When B5PAsSb3 [R3m, no. 160] (ε_biax = -1.5% in the (10-10) plane) is calculated with optB86b-vdW, the calculated minimum direct band gap is 0.961 eV.

When SnSc4Te7 [P-3m1, no. 164] is calculated with hybrid DFT (HSE06), the calculated minimum direct band gap is 1.307 eV.

When GaAlPBi [Pmm2, no. 25] (lattice fixed to that of GaAlPSb) is calculated with hybrid DFT (HSE06), the calculated minimum direct band gap is 0.543 eV.

When ZrPd2O6 [P-31m, no. 162] ([1-100] axis strained uniaxially by +1%) is calculated with ωB97X, the calculated minimum direct band gap is 7.729 eV.